| crystal | space group | system | functional | remark | result |
|---|---|---|---|---|---|
| BaWF6 | #225 | +2% [001] uniaxial strain | vdW-DF3-opt1 | doubtful: the average over energy may be far from the value at the Fermi level itself, and can even change the other way | N(E) within ~0.2 eV of EF 1.944 states/eV per atom |
| LiLuS2 | #164 | - | HSE06 hybrid DFT | - | computed direct gap Eg,dir 3.772 eV |